Simulation summary

Q: What does r²SCAN+rVV10//rev-vdW-DF2 give for atomic I adsorbed on Ru(0001) (remark: the same calculation in rev-vdW-DF2 missed its lab check)?
A: The ΔE$_{ads}$ (negative for stable adsorption) is -3.90 eV and the E$_{f}$ (vs. HI(g), H$_{2}$(g)) is -2.81 eV.

Task: estimate the ωB97M-V//r²SCAN+rVV10 result for atomic H adsorbed on AlN(0001), with three F for every four top Al atoms (coverage 1.00 per nm²) (remark: not checked against measurements; the slab has an unscreened polarization field; a bond of the surface opens).
Answer: binding energy to the surface (negative if bound) -0.53 eV and E$_{ads}$ (vs. ½ H$_{2}$) 1.82 eV

Q: What does rev-vdW-DF2//r²SCAN+rVV10 give for the NH$_{2}$ adsorption complex on an amorphous SiO$_{2}$ surface carrying Si-CH$_{3}$ groups (4.1 groups/nm²) (molecular adsorption, coverage 0.69 nm⁻²) (remark: not checked against measurements; one small patch, and a learned potential made the glass)?
A: The binding energy to the surface (negative if bound) is -0.35 eV.

Task: estimate the RPBE-D3//r²SCAN+rVV10 result for SiH$_{3}$(NiPr$_{2}$) on amorphous InGaZnO$_{4}$ with 6.9 OH/nm² (molecular adsorption, coverage 0.86 nm⁻²) (remark: not checked against measurements; one small patch, and a learned potential made the glass; the surface is metastable, as it has a lower form).
Answer: binding energy to the surface (negative if bound) -0.86 eV

Task: estimate the RPBE-D3//r²SCAN+rVV10 result for Si(100)-(2×1) with one OH and one H on each dimer (OH all on the same side of the row) and adsorbed CH$_{2}$ (molecular adsorption, coverage 0.85 nm⁻²) (remark: not checked against measurements; at best metastable, as a reacted form is lower in r2SCAN+rVV10; a bond of the surface opens).
Answer: binding energy to the surface (negative if bound) -1.85 eV

Q: What does RPBE//rev-vdW-DF2 give for RhCl(PF₃)₂ adsorbed on C₂H₅-precovered Rh(111) with 5.1 C₂H₅ per nm² (lateral cell area: 1.57 nm²) (remark: the same calculation in rev-vdW-DF2 missed its lab check on clean surfaces)?
A: The ΔE$_{ads}$ (negative for stable adsorption) is 1.05 eV.

Task: estimate the RPBE//rev-vdW-DF2 result for CH$_{3}$Br/γ-TiAl(110) (Al-terminated) (remark: the same calculation in rev-vdW-DF2 missed its lab check).
Answer: ΔE$_{ads}$ (negative for stable adsorption) 0.01 eV and formation energy (gas-phase references: CH$_{4}$, HBr, H$_{2}$) 0.85 eV

Q: What does r²SCAN+rVV10//rev-vdW-DF2 give for CH$_{3}$-precovered Ir(111) (7.8 CH$_{3}$ per nm²) with adsorbed CH$_{4}$ (lateral cell area: 1.03 nm²) (remark: the same calculation in rev-vdW-DF2 missed its lab check on clean surfaces)?
A: The ΔE$_{ads}$ (negative for stable adsorption) is -0.13 eV and the change in adsorbate binding energy from the clean surface (positive = weakened, negative = strengthened) is 0.05 eV.

Task: estimate the r²SCAN+rVV10//rev-vdW-DF2 result for HI adsorbed on Si-terminated ZrSi2(021) (axes c < a < b) (remark: the same calculation in rev-vdW-DF2 missed its lab check).
Answer: ΔE$_{ads}$ (negative for stable adsorption) -0.47 eV

Task: estimate the r²SCAN+rVV10 result for N$_{2}$H$_{4}$ on the chlorinated monoclinic HfO$_{2}$ ($\bar{1}$11) surface (Cl: 2.3 terminal, 6.9 bridging per nm²) (molecular adsorption, coverage 0.76 nm⁻²) (remark: not checked against measurements).
Answer: binding energy to the surface (negative if bound) -0.77 eV

Q: What does RPBE give for Si$_{2}$H$_{6}$ on clean TiN(100) (molecular adsorption, coverage 0.86 nm⁻²) (remark: the same calculation in r2SCAN+rVV10 missed its lab check)?
A: The binding energy to the surface (negative if bound) is 0.09 eV.

Task: estimate the rev-vdW-DF2 result for SiF$_{3}$N(CH$_{3}$)$_{2}$ on tetragonal WSi$_{2}$(112) with Si termination (remark: this method missed its lab check).
Answer: ΔE$_{ads}$ (negative for stable adsorption) -0.84 eV and E$_{f}$ vs. CH$_{4}$(g), NH$_{3}$(g), SiH$_{4}$(g), HF(g) and H$_{2}$(g) -3.41 eV

Task: estimate the optB88-vdW//rev-vdW-DF2 result for SiHCl3 adsorbed on W(110) (remark: the same calculation in rev-vdW-DF2 missed its lab check; some starts fell apart, so it may be short-lived).
Answer: ΔE$_{ads}$ (negative for stable adsorption) -0.58 eV and formation energy (gas-phase references: HCl, SiH$_{4}$, H$_{2}$) -3.08 eV

Task: estimate the vdW-DF2 result for HNMe2 adsorbed on bare CoSi2(111), ending in a Si-Co-Si trilayer (coverage 0.91 per nm², intact) (remark: not checked against measurements).
Answer: binding energy to the surface (negative if bound) -0.84 eV

Task: estimate the rev-vdW-DF2//r²SCAN+rVV10 result for MeOH adsorbed on bare Si0.5Ge0.5(100), with buckled dimers (p(2×2)) (molecular adsorption, coverage 0.82 nm⁻²) (remark: the same calculation in r2SCAN+rVV10 missed its lab check; one random arrangement of the alloy).
Answer: binding energy to the surface (negative if bound) -0.96 eV

Task: estimate the optB88-vdW//rev-vdW-DF2 result for adsorbed Mo(C$_{6}$H$_{6}$)$_{2}$ on Mo(110) (remark: the same calculation in rev-vdW-DF2 missed its lab check).
Answer: ΔE$_{ads}$ (negative for stable adsorption) -1.88 eV and reaction energy of formation from solid molybdenum, gaseous CH$_{4}$ and gaseous H$_{2}$ 12.27 eV